Computed values

Within DFT-PBEsol, the (010) AgAuPt₂ surface in C2/m (d_slab = 7.0 Å) is found to have a specific surface energy of 1.81 J/m^2.
Within PBEsol+D3, AlGa₂InP₃Sb in Pm (remark: doubtful: it includes the strain energy of another functional's geometry) is found to have a formation enthalpy of -0.26 eV atom⁻¹.
Within r2SCAN+rVV10, a neutral chromium vacancy defect in iron(II) chromite (FeCr₂O₄) in Fd3̄m (28-atom cell, μ_i = μ_i(pure element)) (remark: doubtful: it includes the strain energy of another functional's geometry) is found to have a defect formation energy of 1.77 eV.
The (100) surface of LaIrNiAs2 in P4/nmm (6.5 Å film) was studied in DFT-PBE, where its ⟨d_NN⟩ equals 2.542 angstrom, its z_max − z_min of the slab's atomic positions equals 4.847 angstrom and its minimum atomic pair distance r_min equals 2.306 angstrom.